| formula | symmetry | functional | remark | result |
|---|---|---|---|---|
| Al<sub>4</sub>Zr<sub>2</sub>C<sub>5</sub> (01-15) | R-3m, rhombohedral | r²SCAN | - | work function Φ 4.15 eV |
| As<sub>2</sub>SeS<sub>2</sub> | R-3m, rhombohedral | optB86b-vdW | - | heat of formation -0.10 eV/atom |
| Ga<sub>3</sub>Ce | P6<sub>3</sub>/mmc, hexagonal | r²SCAN | - | mean atomic volume 20.4 Å^3/atom |
| Cs8Cu16V7WSe32 | P1 | r2SCAN+rVV10 | the magnetic order is undecided | largest local moment 0.82 Bohr magnetons; saturation magnetisation μ_0M_s 0.01 T; magnetic energy difference ΔE = E<sub>other</sub> − E<sub>FM</sub> (lowest-energy other order) 0.0 meV per magnetic atom |